Computed values

SCAN predicts that Pt3V2MgGe3 in Imm2, #44 has a computed energy gap of 0.37 eV.
r2SCAN+rVV10 predicts that SnAu3KSi2Te6 in R3, #146 has a computed minimum direct band gap of 1.45 eV.
Boltzmann equation in r2SCAN+U, with Mg's mass set to 200 gives MgCr2O4 in Fd-3m (temperature: 600, mass of: Mg, mass: 200.0) (remark: without scattering by spins) a directionally averaged κL at 600 K from the r2SCAN+U phonon BTE with one element's mass altered of 15.46 W/mK, a phonon thermal conductivity κph in the best heat-conducting direction at 600 K with the mass of one atomic species altered (Boltzmann transport, r2SCAN with a Hubbard U correction) of 15.46 W/mK, a lowest directional κL at 600 K (r2SCAN+U, phonon BTE, one element's mass altered) of 15.46 W/mK, a r²SCAN+U Boltzmann-transport phonon thermal conductivity anisotropy factor (maximum/minimum) at 600 K with one element's atomic mass altered of 1.00, an average κL without isotope scattering at 600 K (r2SCAN+U BTE, one element's mass changed) of 16.24 W/mK and an a-axis phonon thermal conductivity κph at T = 600 K (Boltzmann transport, r2SCAN with Hubbard U, one element's mass artificially changed) of 15.46 W/mK.
r²SCAN predicts that Co4GeB in Pnma (remark: the magnetic order is undecided) has a largest local moment of 1.46 μB, a saturation magnetisation μ_0M_s of 0.00 T, a magnitude of the spin polarisation P at the Fermi energy of 0.00 % and a lowest energy among non-FM spin configurations, referenced to FM of -2 meV per magnetic atom.
Boltzmann equation in PET-MAD, on a structure that the potential relaxed and DFT didn't predicts that ZnCd2Mg3Sb12 in F222, #22 (temperature: 300) has an average lattice thermal conductivity at 300 K from the Boltzmann transport equation with a machine-learned potential of 1.87 W/mK, an average lattice thermal conductivity without isotope scattering at 300 K from the Boltzmann transport equation with a machine-learned interatomic potential of 1.89 W/mK, a phonon ⟨Γ/ω⟩ at 300 K (MLIP, BTE) of 1.61 %, a four-phonon scattering rate normalized to the total rate for heat-carrying phonons at 300 K (BTE with MLP force constants) of 12.1 % and a phonon MFP at 50% of cumulative κL at 300 K from the Boltzmann transport equation with an MLIP of 43.6 nm.
r2SCAN+rVV10 gives Li2Ca2N in R-3m a mass per unit volume of 1.50 g/cm^3, a formation energy ΔEcp relative to the most competing phases of 35 meV atom⁻¹, an atomisation energy per atom of 3.02 eV atom⁻¹ and an electronic DOS g(EF) of 0.37 per eV per atom.
r²SCAN gives Be3SiO5 in P-1, #2 a ΔEf of -2.96 eV atom⁻¹.
anisotropic Eliashberg theory in r2SCAN predicts that HfTeS in P-3m1, #164 has an anisotropic Migdal–Eliashberg critical temperature Tc calculated with r²SCAN of 0.1 K.
r2SCAN+rVV10 predicts that cinnabar-type HgSe has a mass per unit volume of 8.89 g/cm^3, a formation energy ΔEcp relative to the most competing phases of -157 meV atom⁻¹ and an atomisation energy per atom of 1.98 eV atom⁻¹. In experiments on HgSe (F-43m), the cohesive energy is 80 kcal/mol. In experiments on HgSe (tiemannite, F-43m), the density is 8.24 g/cm³ (calculated from X-ray cell).
Meep, on r2SCAN with the gap of HSE06 predicts that Bi3Ir3TiZr2 in I-4m2, #119 has an extinction ratio of the wire grid at 365 nm of 48.1 dB and a wire-grid transmittance T at λ = 365 nm of 60 %.
TASK gives AgCsF2 in P4/mmm, #123 a computed Eg,dir^TASK − Eg,fund^TASK of 1.79 eV.
HSE06 gives SiSe2 in I-42d, #122 a magnetic moment of 0.00 Bohr magnetons per atom.
G0W0 with spin-orbit coupling gives InSbSe in Pm, #6 a computed energy gap of 1.57 eV.
r²SCAN gives MgCdP4 in F222 (carriers: holes, per-atom: 0.1) a SC transition temperature (r2SCAN, hole-doped, 0.1 h⁺/atom) of 6.4 K, an anisotropic Tc at a doping of 0.1 holes per atom (r2SCAN) of 6.9 K, a r2SCAN electron-phonon coupling constant λ at a doping of 0.1 holes per atom of 0.78 and an Allen–Dynes log-average phonon frequency (0.1 holes/atom, r2SCAN) of 13.6 meV.
r2SCAN+rVV10 gives PtSiS in Pbca, #61 an aa component of the lattice thermal conductivity tensor at 300 K (BTE with r2SCAN force constants) of 35.96 W/mK, a phonon thermal conductivity along b at 300 K from r²SCAN Boltzmann transport calculations of 41.59 W/mK, a phonon thermal conductivity along the c axis at 300 K from r2SCAN Boltzmann transport calculations of 20.74 W/mK, a phonon MFP at 50% of cumulative κL at 300 K from the Boltzmann transport equation with r2SCAN of 219.1 nm, an isotopically pure average lattice thermal conductivity at 300 K (r2SCAN, BTE) of 33.52 W/mK and a four-phonon scattering fraction for heat-carrying modes at 300 K from the Boltzmann transport equation with r2SCAN of 3.0 %.
AMSET without the carriers' screening of phonons (r2SCAN's bands fitted to HSE06's, with spin-orbit coupling) predicts that NaBaHgBi in F-43m (temperature: 300, bands: hse06, carriers: holes, doping: 19) has an AMSET-calculated p-type power factor maximized over carrier concentration at 300 K of 61.6 μW/(cm K²), a p-type PF_max (AMSET, best axis, 300 K) of 61.6 μW/(cm K²), a best-to-worst-axis S²σ ratio at 300 K from AMSET, at the hole concentration that maximises the best-axis S²σ of 1.0 and a peak p-type ZT at 300 K with an assumed lattice thermal conductivity of 1.05.
r2SCAN+D4, with independent particles predicts that Hf4C2NCl2 in P-3m1, #164 has an optical constant k of the film at 193 nm of 1.19 and a n_film(193 nm) of 2.49.
r²SCAN gives InY3Te6 in I41/amd, #141 a mean atomic volume of 37.0 Å^3/atom.
HSE06 gives LiMg4V3O12 in I-42d a computed energy gap of 5.08 eV.
r²SCAN gives Bi2CaO4 in C2/c, #15 a magnetic moment of 0.00 Bohr magnetons per atom.
r2SCAN+U gives Mg7NiO8 in R-3m a mean atomic volume of 9.3 Å^3/atom.
the Boltzmann equation for a metal (r2SCAN, scaled by Ziman's formula, with PBEsol's spin-orbit correction) gives ScTh2H6 in Immm, #71 (spin-orbit: if heavy) a ρph(77 K) from Ziman's formula (r2SCAN, with any SOC correction) of 2.11 micro-ohm cm.
HSE06 predicts that Ta2YCaO3N3 in R3, #146 has a ΔEf of -2.26 eV atom⁻¹.
r²SCAN gives MoGa2N4 in R-3, #148 a B0 of 164 GPa.